transition-state theory on r2SCAN+rVV10 gives the ligand transfer F* + HCOOH → HCOO* + HF, which hands HCOO to a top Si atom (originally bonded to 3 O and 1 F) on amorphous SiO2 with 4.1 F per nm² (1.45 nm² cell) (remark: this method missed its lab check on barriers; one patch of a glass that a learned potential made; the products lie above the transition state; the surface is metastable, as it has a lower form) a log10(rate/s⁻¹) per free site, from the gas at 1 Torr and 150 °C of -4.5, a log10(rate/s⁻¹) per free site, from the gas at 1 Torr and 250 °C of -3.5, a log10(rate/s⁻¹) per free site, from the gas at 1 Torr and 350 °C of -2.8, a log10 of the rate constant (s⁻¹) from the adsorbed state at 150 °C of 0.0, a log10 of the rate constant (s⁻¹) from the adsorbed state at 250 °C of 2.1 and a log10 of the rate constant (s⁻¹) from the adsorbed state at 350 °C of 3.6.